Simulation summary

Compound; Case; Functional; Remark; Result
amorphous SiO2 with 4.1 OH per nm²; "tricarbonyl(trimethylenemethane)ruthenium adsorbed on a full inhibitor layer of tris(dimethylamino)(methyl)silane (bound by SiMe(NMe2)3 + H* → SiC5H15N2* + C2H7N; 1.4 per nm²), 1.45 nm² cell, gas at 10 Pa"; transition-state theory on optB88-vdW//r2SCAN+rVV10; "not checked against measurements; one patch of a glass that a learned potential made; the slab has a lower form; with estimated vibrations"; log10 of the equilibrium fractional coverage of the molecular (non-dissociated) precursor state at 250 °C, ignoring its reactions -6.3
a-TiO₂ slab with 4.1 surface OH per nm²; "HfCl4 adsorbed on a full inhibitor layer of butylphosphonic acid (bound by BuPO3H2 + OH* → PC4H10O3* + H2O; 3.4 per nm²), less one molecule per cell,, 1.46 nm² cell, gas at 10 Pa"; transition-state theory on optB88-vdW//r2SCAN+rVV10; "not checked against measurements; a better pose may have been missed; one patch of a glass that a learned potential made; the reference layer relaxed to a lower form; with estimated vibrations"; log10 of the equilibrium fractional coverage of the molecular (non-dissociated) precursor state at 250 °C, ignoring its reactions -0.2
amorphous Si3N4 with 4.3 NH2 and 4.3 NH per nm²; hexafluoroacetylacetone (enol) adsorbed, 1.16 nm² cell, gas at 10 Pa; transition-state theory on rev-vdW-DF2//r2SCAN+rVV10; "not checked against measurements; one patch of a glass that a learned potential made; the slab has a lower form"; log10 of the equilibrium fractional coverage of the molecular (non-dissociated) precursor state at 250 °C, ignoring its reactions -7.9
a-Al₂O₃ slab with 7.2 surface OH per nm²; "Mo(CO)6 adsorbed on a full inhibitor layer of hexanethiol (bound by HexSH + OH* → C6H13S* + H2O; 4.5 per nm²), less one molecule per cell,, 1.11 nm² cell, gas at 10 Pa"; transition-state theory on optB88-vdW//r2SCAN+rVV10; "not checked against measurements; one patch of a glass that a learned potential made; the slab has a lower form; with estimated vibrations"; log10 of the equilibrium fractional coverage of the molecular (non-dissociated) precursor state at 250 °C, ignoring its reactions -6.3
a-Ta₂O₅ (4.7 OH nm⁻²) with coadsorbed MoCl₄* + Cl* from MoCl₅ (one surface O abstracted by Mo in the relaxed structure); H2 adsorbed, 1.27 nm² cell, gas at 10 Pa; transition-state theory on ωB97M-V//r2SCAN+rVV10; "not checked against measurements; one patch of a glass that a learned potential made; the precursor's own reaction is doubtful; the reference surface relaxed to a lower form; the slab has a lower form"; log10 of the equilibrium fractional coverage of the molecular (non-dissociated) precursor state at 250 °C, ignoring its reactions -7.2
clean Ru(0001); "(diisopropylamino)silane adsorbed on a full inhibitor layer of butanethiol (bound by BuSH → C4H9S* + ½ H2; 5.7 per nm²), 1.57 nm² cell, gas at 10 Pa"; transition-state theory on optB88-vdW//r2SCAN+rVV10; "not checked against measurements; with estimated vibrations"; log10 of the equilibrium fractional coverage of the molecular (non-dissociated) precursor state at 250 °C, ignoring its reactions -9.4
clean Cu(111); "tricarbonyl(trimethylenemethane)ruthenium adsorbed on a full inhibitor layer of 2,2,6,6-tetramethyl-3,5-heptanedione (enol) (bound by Hthd → C11H19O2* + ½ H2; 1.3 per nm²), less one molecule per cell,, 1.48 nm² cell, gas at 10 Pa"; transition-state theory on optB88-vdW//r2SCAN+rVV10; "not checked against measurements; the inhibitors move aside, over an unknown barrier; with estimated vibrations"; log10 of the equilibrium fractional coverage of the molecular (non-dissociated) precursor state at 250 °C, ignoring its reactions -5.9
a-InGaZnO₄ slab with 6.9 surface OH per nm²; "tetrakis(dimethylamido)hafnium adsorbed on a full inhibitor layer of aniline (bound by aniline + OH* → C6H6N* + H2O; 4.3 per nm²), less one molecule per cell,, 1.16 nm² cell, gas at 10 Pa"; transition-state theory on rev-vdW-DF2//r2SCAN+rVV10; "not checked against measurements; one patch of a glass that a learned potential made; the slab has a lower form; with estimated vibrations"; log10 of the equilibrium fractional coverage of the molecular (non-dissociated) precursor state at 250 °C, ignoring its reactions -8.3
bare W(110); "Mo(CO)6 adsorbed on a full inhibitor layer of acetic acid (bound by AcOH → C2H3O2* + ½ H2; 7.4 per nm²), 1.48 nm² cell, gas at 10 Pa"; transition-state theory on r2SCAN+rVV10; "not checked against measurements; with estimated vibrations"; log10 of the equilibrium fractional coverage of the molecular (non-dissociated) precursor state at 250 °C, ignoring its reactions -9.6
clean Mo(110); "MoCl5 adsorbed on a full inhibitor layer of benzenethiol (bound by PhSH → C6H5* + S* + ½ H2; 2.0 per nm²), less one molecule per cell,, 1.54 nm² cell, gas at 10 Pa"; transition-state theory on optB88-vdW//r2SCAN+rVV10; "not checked against measurements; with estimated vibrations"; log10 of the equilibrium fractional coverage of the molecular (non-dissociated) precursor state at 400 °C, ignoring its reactions 0.0
amorphous HfO2 with 6.7 OH per nm²; methanethiol adsorbed, 1.19 nm² cell, gas at 10 Pa; transition-state theory on optB88-vdW//r2SCAN+rVV10; "not checked against measurements; one patch of a glass that a learned potential made"; log10 of the equilibrium fractional coverage of the molecular (non-dissociated) precursor state at 250 °C, ignoring its reactions -4.5
clean (100)-oriented TiN surface; Si2Cl6 adsorbed, 1.16 nm² cell, gas at 10 Pa; transition-state theory on rev-vdW-DF2//r2SCAN+rVV10; "not checked against measurements; the adsorbed molecule has a nearly broken bond"; log10 of the equilibrium fractional coverage of the molecular (non-dissociated) precursor state at 250 °C, ignoring its reactions 0.0
native oxide of tungsten, modeled as amorphous WO₃ with 4.1 OH per nm²; aniline adsorbed, 1.46 nm² cell, gas at 10 Pa; transition-state theory on ωB97M-V//r2SCAN+rVV10; "not checked against measurements; one patch of a glass that a learned potential made"; log10 of the equilibrium fractional coverage of the molecular (non-dissociated) precursor state at 250 °C, ignoring its reactions -4.0
Si(100) (2×1) reconstructed surface with every dimer atom capped by one H; MoOF4 adsorbed, 1.18 nm² cell, gas at 10 Pa; transition-state theory on optB88-vdW//r2SCAN+rVV10; "not checked against measurements; an electron probably moves on adsorption"; log10 of the equilibrium fractional coverage of the molecular (non-dissociated) precursor state at 250 °C, ignoring its reactions -7.7
disordered RuO2 layer on Ru(0001), with 3.8 OH per nm² (a model of ruthenium's native oxide); "HfCl4 adsorbed on a full inhibitor layer of acetic acid (bound by AcOH + OH* → C2H3O2* + H2O; 3.8 per nm²), less one molecule per cell,, 1.57 nm² cell, gas at 10 Pa"; transition-state theory on optB88-vdW//r2SCAN+rVV10; "not checked against measurements; a better pose may have been missed; its electronic state is in doubt; one patch of a glass that a learned potential made; the reference layer relaxed to a lower form; with estimated vibrations"; log10 of the equilibrium fractional coverage of the molecular (non-dissociated) precursor state at 250 °C, ignoring its reactions 0.0